Calculated properties

Calculations on Au incorporated on the Cu sublattice in TiCuAl₄ [I4/mmm, tetragonal] (1 out of 4) with PBEsol (remark: doubtful) yield a DOS near EF (about ±0.4 eV) of 0.704 states/eV per atom.
Calculations on CoNiB₂ [C2/m, monoclinic] with PBE yield a DOS near EF (about ±0.4 eV) of 0.449 states/eV per atom.
Calculations on VNbC₂ [P6̄, hexagonal] with PBE yield a DOS near EF (about ±0.4 eV) of 0.519 states/eV per atom.
With GFN1-xTB (tight binding), we obtain for NaLiTi4O8 [F-43m] a DOS near EF (about ±0.4 eV) of 0.536 states/eV per atom, a GH of 34.70 GPa, a VRH Young's modulus of 95.82 GPa, a highest Γ-point phonon frequency of the simulation cell of 681.9 cm-1, a ΔE_mix vs. I41/amd LiTi₂O₄ and I41/amd NaTi₂O₄ of 10.81 meV per atom and a Poisson's ratio from the Hill-averaged bulk and shear moduli of 0.381.